DFT (r2SCAN) gives rubidium lithium fluoride (RbLi2F3) (Immm) a hole mass (harmonic mean over directions) of 2.307 m_e.
DFT (PBEsol) gives Bi1 La1 O2 Te1 (I4mm) a hole mass (harmonic mean over directions) of 0.538 m_e, a shear modulus (Hill average) of 33.71 GPa, a Young's modulus (Hill average) of 87.73 GPa, an elastic constant C11 of 151.7 GPa and an elastic constant C12 of 52.06 GPa.
DFT (PBEsol) predicts that PbHf3O7 (P21/m) has a hole mass (harmonic mean over directions) of 2.071 m_e.
DFT (r2SCAN) gives a two-dimensional structure of tin oxide (Sn2O3) (R-3) (1 ML) a hole mass (harmonic mean over directions) of 1.250 m_e.
MGGAC predicts that As1 Nb1 O8 Yb2 (I-4m2) has a hole mass (harmonic mean over directions) of 7.087 m_e.
MS1 gives strontium gallium oxide (Sr3Ga2O6) (I4/mmm) a hole mass (harmonic mean over directions) of 1.121 m_e.
DFT (r2SCAN) gives ordered Si0.75Ge0.25O2 (P2_12_12) a hole mass (harmonic mean over directions) of 2.738 m_e and an energy of mixing from SiO2 and GeO2 in the P212121 structure of 9.319 meV/atom.
r2SCAN+rVV10 gives zinc manganese niobium oxide (Zn2MnNbO6) (P1) a hole mass (harmonic mean over directions) of 1.300 m_e and a largest spin moment on one atom of 3.393 μB.